GGA-PBEsol run on Mg3N2 (P63/mmc) finished: formation enthalpy = -0.7 eV/atom; vs expt.: Mg3N2 (Ia-3): formation enthalpy -110.24 kcal/mol (298.15 K)
GGA-PBEsol run on Mo1 Ta1 (P4/nmm, No. 129), (100) surface, 4.8 Å thick finished: surface energy = 3.5 J/m²
r2SCAN+rVV10 run on Ag4 Cu1 (C2/c, No. 15), (001) surface, 4.6 Å thick (remark: doubtful: it includes the strain energy of another functional's geometry) finished: surface energy = 1.2 J/m²
r²SCAN run on Pt3 Ru1 Y4 (P4/mmm, No. 123) finished: D(E) averaged from about 0.4 eV below to about 0.4 eV above EF = 0.423 states/eV per atom
DFT-LDA run on alpha-magnesium sesquicarbide, (001) surface, 9.3 Å thick finished: electron affinity = 2.9 eV
HSE run on Ag3 P1 Se4 (Pmn2_1, No. 31), Al incorporated on the Ag sublattice (site 2 of 2), 1-in-12 replacement finished: calculated largest energy gap near the Fermi level = 1.153 eV, calculated energy gap between occupied and unoccupied states = 1.153 eV
r²SCAN run on Sc1 Sn1 Y1 (P4/nmm, No. 129), (001) surface, 8.1 Å thick finished: work function φ = 2.9 eV
HISS run on TiCu2Al (Fm-3m), Cr substituting for Cu, 1 in 16 finished: D(E) averaged from about 0.4 eV below to about 0.4 eV above EF = 0.277 states/eV per atom
HSE run on As3 Cd2 P1 Pb1 Sn1 (P1, No. 1) finished: volume per atom = 28 Å³ per atom
GGA-PBEsol run on Ge2 Mo1 Zr2 (P4/mbm, No. 127), (100) surface, 10.2 Å thick finished: D(E) averaged from about 0.2 eV below to about 0.2 eV above EF = 0.846 states/eV per atom
r²SCAN run on Ba4 I4 Po1 (C2/m, No. 12) finished: formation enthalpy = -1.9 eV/atom
r²SCAN run on LuScCF2 (C2/m) finished: volume per atom = 13 Å³ per atom
GAM run on IrCo5 (Cm) (remark: doubtful: it includes the strain energy of another functional's geometry) finished: formation enthalpy = 0.0 eV/atom
GGA-PBEsol run on Ag3Cu2Al3 (R3m), (11-20) surface, 4.2 Å film finished: work function φ = 4.4 eV
r2SCAN+rVV10 run on anti-ThCr2Si2-type La2BiO2, C incorporated on the O sublattice, 1-in-10 replacement finished: ΔE_sub = 8.9 eV
HSE run on palladium tetrafluoride (Fdd2, No. 43), (100) surface, 6.9 Å thick finished: ionization potential = 10.3 eV
v2-sregTM run on Cu1 Nb2 (I4/mcm, No. 140), (101) surface, 9.5 Å thick finished: D(E) averaged from about 0.2 eV below to about 0.2 eV above EF = 1.150 states/eV per atom
WC run on B2 C1 V6 (R-3, No. 148) (remark: doubtful: it includes the strain energy of another functional's geometry) finished: E_mix (ref. CV2 and BV2, both P-3m1) = 4.693 meV/atom
PET-OMat-S (machine-learned potential) run on Au3 Ni1 (P4/mmm, No. 123), Cu incorporated on the Au sublattice (next to 12 Au), 1-in-24 replacement finished: ΔE_sub = 0.0 eV
TM run on ScHf2Si2 (P4/mbm), (100) surface, 10.5 Å film finished: D(E) averaged from about 0.2 eV below to about 0.2 eV above EF = 1.055 states/eV per atom
HSE run on Pt2 S8 Sn1 Ti1 (P3m1, No. 156), neutral native Sn interstitial, 36-site supercell finished: calculated energy gap between occupied and unoccupied states = 0.000 eV
HISS run on Ge3 Nb3 Ti2 (P6_3/mcm, No. 193), Hf incorporated on the Ti sublattice, 1-in-8 replacement finished: D(E) averaged from about 0.4 eV below to about 0.4 eV above EF = 0.618 states/eV per atom
optB86b-vdW run on Ga2 Mn2 Se5 (P-3m1, No. 164), 2D slab, 2-layer (remark: not the ground state) finished: D(E) averaged from about 0.2 eV below to about 0.2 eV above EF = 0.256 states/eV per atom, largest on-site spin moment = 4.160 μB
r²SCAN run on ordered PbS0.5Se0.5 (I4_1/amd, No. 141), (110) surface, 10.6 Å thick finished: avg. NN distance rNN = 2.883 Å, film thickness measured between the outermost atomic centers = 8.623 Å, minimum interatomic distance = 2.823 Å
PET-OMat-S (machine-learned potential) run on Cu2 Ga1 Rh1 Sc4 (R-3m, No. 166), (10-10) surface, 5.3 Å thick finished: surface energy = 1.4 J/m²
HSE06+D3(BJ) run on Pt1 S1 Se1 (P-3m1, No. 164), 2D slab, 1-layer-thick film (remark: doubtful: this k-mesh is coarse for a metal) finished: electron affinity = 4.7 eV
PBEsol+DMFT run on Co2 Rh1 (Fd-3m, No. 227), neutral vacant Co site, 24-site supercell finished: largest persistent d-electron local moment in the paramagnet = 1.010 μB, largest unscreened (instantaneous) d-shell local moment = 1.712 μB
HSE run on Ti2Ni2GeSi (Pmc21), (010) surface, 7.0 Å film finished: calculated bandgap = 0.0 eV
HSE run on IrCo2 (P-6m2) (remark: not the ground state) finished: calculated bandgap = 0.0 eV
HSE03 run on TaCo2Al (Fm-3m) (remark: doubtful) finished: degree of spin polarisation around EF = 70.88 %
GGA-PBEsol run on Cu1 Rh3 (P-6m2, No. 187), (11-20) surface, 8.0 Å thick finished: work function φ = 4.6 eV
BEEF-vdW run on Hf1 Pd2 Pt1 (I4/mmm, No. 139), (100) surface, 5.9 Å thick (remark: doubtful: it includes the strain energy of another functional's geometry) finished: surface energy = 1.9 J/m²